Simulation summary

Crystal  Symmetry  Case  Theory  Atomic volume [Å3/atom]
rhombohedral Lu2AsBi  R-3m, rhombohedral  +2.4% biaxial strain parallel to (0001)  DFT (PBEsol)  25.8
orthorhombic HfTa3Si2  Fmm2, orthorhombic  -  mBEEF  16.1
rhombohedral Nb3Mo3CuAl  R3, rhombohedral  -  DFT (PBEsol)  15.6
trigonal CsTlHfF6  P312, trigonal  -  SCAN  22.8